{"compound": "CrPd6Zn5", "space_group": "Cmmm", "method": "r2SCAN", "computed band gap [eV]": 0.00}
{"compound": "Mn5Nb(PO4)6", "space_group": "P1", "method": "r2SCAN+U", "computed band gap [eV]": 1.21}
{"compound": "Sm2Zn(SO4)2(TeO3)2", "space_group": "P-1", "method": "HSE06", "remark": "4f levels left out", "computed band gap [eV]": 5.84}
{"compound": "KNbS6", "space_group": "Cc", "method": "HSE06", "computed band gap [eV]": 2.61}